DFT results

[Ba(OH)2(H2O)5](aq), distorted capped trigonal prismatic, singlet by ωB97M-V/SMD//B3LYP-D4 with no outer waters -> lowest Wiberg index between barium and a hydroxo ligand 0.04, WBI_max(Ba–OH) 0.06, lowest Wiberg index between barium and an aqua ligand 0.03, highest WBI among the Ba–H2O bonds 0.04